With PBEsol, we obtain for Pb4S2SeTe in Pm a mean separation ⟨d⟩ between lead and its 2 closest neighbors of 2.943 Å.